DFT results

Calculations on Au3Na2CsBr6 (C2/m) with r²SCAN (remark: doubtful) yield a hole effective mass (harmonic mean over directions) of 2.141 m₀.

Calculations on Pb4CdS5 (R-3m) with PBEsol yield a hole effective mass (harmonic mean over directions) of 0.222 m₀, a VRH shear modulus G of 27.02 GPa, a VRH Young's modulus of 71.11 GPa, a C11 of 95.35 GPa and a C12 of 47.62 GPa.

Calculations on Bi2Ca2Ba (P-3m1) with PBEsol yield a hole effective mass (harmonic mean over directions) of 0.309 m₀, a VRH shear modulus G of 16.25 GPa, a VRH Young's modulus of 41.11 GPa, a C11 of 50.66 GPa and a C12 of 22.51 GPa.

Calculations on ordered AgAl0.5Ga0.5S1.5Te0.5 (P1) with EV93 (remark: doubtful) yield a hole effective mass (harmonic mean over directions) of 0.556 m₀.

With r²SCAN, we obtain for SnCdK2Br6 (R3) a hole effective mass (harmonic mean over directions) of 0.836 m₀, a VRH shear modulus G of 6.93 GPa, a VRH Young's modulus of 18.95 GPa, a C11 of 37.20 GPa and a C12 of 23.32 GPa.

With PBEsol, we obtain for Zn2HgBeS4 (I-42m) a hole effective mass (harmonic mean over directions) of 0.469 m₀, a VRH shear modulus G of 34.53 GPa, a VRH Young's modulus of 90.27 GPa, a C11 of 110.2 GPa and a C12 of 65.21 GPa.

With HISS, we obtain for ordered MgS0.25Te0.5Se0.25 (Pm) (remark: doubtful) a hole effective mass (harmonic mean over directions) of 0.458 m₀.

With r²SCAN, we obtain for NbHfYO6 (P-31c) (remark: doubtful: two programs disagree under PBEsol) a hole effective mass (harmonic mean over directions) of 2.186 m₀.

With TPSS, we obtain for ordered MgBiAs0.5P0.5 (C2) (remark: doubtful: the gap is so narrow that the bands may be inverted) a hole effective mass (harmonic mean over directions) of 0.111 m₀.

Calculations on AlGa2Y2Sb5 (R3m) with PBEsol yield a hole effective mass (harmonic mean over directions) of 0.206 m₀.

Calculations on GaTlCdSe2Te2 (C2) with LDA yield a hole effective mass (harmonic mean over directions) of 0.132 m₀.

Calculations on IrNa4O4 (C2/m) with r²SCAN (remark: doubtful) yield a hole effective mass (harmonic mean over directions) of 2.935 m₀.